Task: estimate the r²SCAN+rVV10 result for KSr3Br7 in Cmcm.
Answer: computed minimum vertical gap between the valence and conduction bands 4.28 eV

Task: estimate the DFT-r2SCAN result for Y3Cu2Zn4 in C2/m.
Answer: bulk modulus B 74 GPa

Q: What does r²SCAN+rVV10 give for MnP2S6 in C2?
A: The stiffness matrix element C44 is 6.4 GPa, the stiffness matrix element C55 is 8.4 GPa, the stiffness matrix element C66 is 34.5 GPa, the stiffness matrix element C15 is -0.4 GPa, the stiffness matrix element C25 is -0.6 GPa and the stiffness matrix element C35 is -0.1 GPa.

Q: What does DFT-HSE06 give for Rb2AgCl7 in C2/m?
A: The computed minimum vertical gap between the valence and conduction bands is 1.74 eV and the computed electronic band gap E_g with SOC included is 1.58 eV.

Q: What does r²SCAN+rVV10 give for Ba8Te4Se3S in R-3m?
A: The mean Bader atomic volume of barium is 29.1 Å^3, the mean Bader atomic volume of tellurium is 54.0 Å^3, the mean Bader atomic volume of selenium is 44.7 Å^3 and the mean Bader atomic volume of sulfur is 41.2 Å^3.

Task: estimate the DFT-r2SCAN result for Au5GaSb in P4/mmm.
Answer: Sb quadrupolar coupling constant C_Q (absolute value) 146 MHz and maximum antimony nuclear quadrupole resonance (NQR) frequency 43.8 MHz

Task: estimate the DFT-HSE06 result for H2Te2S4 in P1.
Answer: computed minimum vertical gap between the valence and conduction bands 2.16 eV, computed electronic band gap E_g with SOC included 1.95 eV and computed SOC-corrected minimum direct gap 2.06 eV

Q: What does DFT-r2SCAN give for Sr4CuAu3 in Pmm2?
A: The Im ε_inter at ħω = 0.5 eV is 20, the Im ε_inter at ħω = 0.75 eV is 34, the Im ε_inter at ħω = 1 eV is 30, the Im ε_inter at ħω = 1.25 eV is 16, the Im ε_inter at ħω = 1.5 eV is 13 and the Im ε_inter at ħω = 2 eV is 8.5.

Task: estimate the r²SCAN+rVV10 result for Ag5SbTe6 in C2/m.
Answer: Drude plasma energy ħΩ_p 4.11 eV, Fermi-surface rms average of v_F 5.88 ×10⁵ m/s, figure of merit ρ_0λ 18.1 ×10⁻¹⁶ Ω m², minimum plasma energy ħω_p 3.89 eV, maximum plasma energy ħω_p 4.36 eV and product of bulk resistivity and mean free path (ρ_0λ) along the optimal axis 16.4 ×10⁻¹⁶ Ω m²

Q: What does r²SCAN+rVV10 give for C40H24F4N2O8Ru2 in P-1?
A: The minimum hydrogen–carbon bond distance d_min is 1.08 Å, the minimum carbon–oxygen bond distance d_min is 1.27 Å, the minimum carbon–fluorine bond distance d_min is 1.34 Å, the minimum nitrogen–carbon bond distance d_min is 1.35 Å, the NN C–C separation is 1.37 Å and the minimum ruthenium–oxygen bond distance d_min is 2.04 Å.

Q: What does r²SCAN+rVV10 give for CrV3Se8 in R-3m?
A: The magnetisation μ_0M is 0.016 T and the DOS spin polarization at E_F is 53 %.

Q: What does r²SCAN+rVV10 give for Rb4VTe4 in P42/nmc?
A: The 5p orbital population per Te atom (occupied states) is 4.9 and the occupied Te 5p band centre relative to the VBM is -1.68 eV.

Q: What does DFT-r2SCAN give for Mg2Pd9As in P4/mmm?
A: The minimum palladium–arsenic bond distance d_min is 2.76 Å, the NN Pd–Pd separation is 2.76 Å and the minimum magnesium–palladium bond distance d_min is 2.77 Å.

Task: estimate the DFT-r2SCAN result for CuAu4Ge in C2/m.
Answer: Im ε_inter at ħω = 0.5 eV 37, Im ε_inter at ħω = 0.75 eV 45, Im ε_inter at ħω = 1 eV 37, Im ε_inter at ħω = 1.25 eV 42, Im ε_inter at ħω = 1.5 eV 30 and Im ε_inter at ħω = 2 eV 19

Q: What does r²SCAN+rVV10 give for Tl6SeS2 in P31m?
A: The hydrostatic pressure coefficient of the energy gap is -11.9 meV/GPa, the computed volume deformation potential of the band gap a_V is 0.27 eV, the computed slope of the minimum direct gap vs. ln(V/V_0) is 0.96 eV and the hydrostatic bulk modulus is 22.5 GPa.

Task: estimate the DFT-r2SCAN result for V3CrC in C2/m.
Answer: G 116 GPa, Young's modulus E 286 GPa, Poisson's ratio 0.24, crystal density 6.21 g/cm^3, hydrostatic bulk modulus 182 GPa and universal anisotropy index A^U 0.27

Task: estimate the DFT-r2SCAN result for ScTi2AuN in P4/mmm.
Answer: 3d orbital population per Sc atom (occupied states) 1.8, scandium 3d band centre (filled states only, Fermi level at zero) -2.50 eV, 3d orbital population per Ti atom (occupied states) 2.8, titanium 3d band centre (filled states only, Fermi level at zero) -2.04 eV, 5d orbital population per Au atom (occupied states) 9.5 and gold 5d band centre (filled states only, Fermi level at zero) -5.06 eV

Task: estimate the r²SCAN+rVV10 result for Rb4Ag2SbAs in Amm2.
Answer: bulk-to-shear modulus ratio 2.39, longitudinal elastic wave velocity (v_l) 2.64 km/s, transverse sound velocity 1.37 km/s, Debye-averaged speed of sound 1.53 km/s, characteristic Debye temperature Θ 140 K and minimum lattice thermal conductivity 0.28 W m-1 K-1

Task: estimate the DFT-r2SCAN result for BiPd2F11 in I4/mcm.
Answer: bulk modulus B 86 GPa

Task: estimate the DFT-r2SCAN result for the 155Gd Mössbauer spectrum of Gd3RhAu2In3 in P-62m.
Answer: Gd Mössbauer isomer shift with respect to a source in SmPd3 0.38 mm/s

Task: estimate the r²SCAN+rVV10 result for La6Pt2AsSe3 in C2/m.
Answer: spectral position of the reflectivity minimum 660 nm and R at the reflectance dip 18 %

Q: What does DFT-r2SCAN give for CoZr3Se6 in R-3?
A: The minimum cobalt–selenium bond distance d_min is 2.60 Å and the minimum zirconium–selenium bond distance d_min is 2.70 Å.

Q: What does DFT-r2SCAN give for Sc2AgAl in Fm-3m?
A: The Drude plasma energy ħΩ_p is 3.51 eV, the Fermi-surface rms average of v_F is 4.10 ×10⁵ m/s and the figure of merit ρ_0λ is 17.1 ×10⁻¹⁶ Ω m².

Q: What does DFT-r2SCAN give for Sr2Zn5Si3 in P4mm?
A: The g(E_F) is 0.25 per eV per atom.

Q: What does DFT-r2SCAN give for AgPdV2S4 in P-3m1?
A: The 3p orbital population per S atom (occupied states) is 4.5 and the sulfur 3p band centre (filled states only, Fermi level at zero) is -4.22 eV.

Q: What does r²SCAN+rVV10 give for Sn3IrS8 in C2/m?
A: The Im ε_inter at ħω = 0.5 eV is 12, the Im ε_inter at ħω = 0.75 eV is 5.1, the Im ε_inter at ħω = 1 eV is 3.1, the Im ε_inter at ħω = 1.25 eV is 2.4, the Im ε_inter at ħω = 1.5 eV is 1.6 and the Im ε_inter at ħω = 2 eV is 0.70.

Task: estimate the DFT-r2SCAN result for Ba2H3I in P-3m1.
Answer: m*_DOS (electrons) 1.2 m0, effective conduction band density of states (300 K) 3.2e+19 per cm³, energy distance from the lowest conduction band to the next 0.51 eV, hole eff. mass 0.49 m0, valence band DOS mass 1.0 m0 and 300 K effective density of valence-band states N_V 2.5e+19 per cm³

Q: What does DFT-r2SCAN give for AgAuF3 in Pmmn?
A: The 4d orbital population per Ag atom (occupied states) is 9.9, the occupied Ag 4d band centre relative to the VBM is -2.03 eV, the 5d orbital population per Au atom (occupied states) is 9.1, the occupied Au 5d band centre relative to the VBM is -3.44 eV, the 2p orbital population per F atom (occupied states) is 5.6 and the occupied F 2p band centre relative to the VBM is -4.67 eV.

Q: What does DFT-r2SCAN give for VFeBeAl in F-43m?
A: The minimum iron–aluminum bond distance d_min is 2.43 Å, the minimum vanadium–beryllium bond distance d_min is 2.43 Å and the minimum vanadium–iron bond distance d_min is 2.43 Å.

Task: estimate the DFT-r2SCAN result for CaPd4Bi2 in P4_2/mnm.
Answer: Drude plasma energy ħΩ_p 3.31 eV, Fermi-surface rms average of v_F 4.98 ×10⁵ m/s, figure of merit ρ_0λ 23.9 ×10⁻¹⁶ Ω m², minimum plasma energy ħω_p 2.67 eV, maximum plasma energy ħω_p 4.32 eV and product of bulk resistivity and mean free path (ρ_0λ) along the optimal axis 15.2 ×10⁻¹⁶ Ω m²

Q: What does r²SCAN shifted to the HSE06 gap give for TlLa3O6 in Cmc2_1?
A: The n_a(589 nm) is 2.07, the n (E ∥ b, λ = 589 nm) is 2.16 and the refractive index for 589 nm light polarised parallel to the c-axis is 2.23.

Task: estimate the DFT-r2SCAN result for ZrTaAg in P4/nmm.
Answer: 4d orbital population per Zr atom (occupied states) 3.1, zirconium 4d band centre (filled states only, Fermi level at zero) -1.78 eV, 5d orbital population per Ta atom (occupied states) 4.1, tantalum 5d band centre (filled states only, Fermi level at zero) -1.63 eV, 4d orbital population per Ag atom (occupied states) 9.7 and silver 4d band centre (filled states only, Fermi level at zero) -5.35 eV